crystal & space group & case & method & remark & density of states within about 0.4 eV of the Fermi level [states/eV per atom] \\
\hline
vanadium tantalum carbide VTaC$_2$ & P-6 & biaxially strained by +2.4% in the (11-20) plane & PBE & doubtful: the average over energy may be far from the value at the Fermi level itself, and can even change the other way & 0.504 \\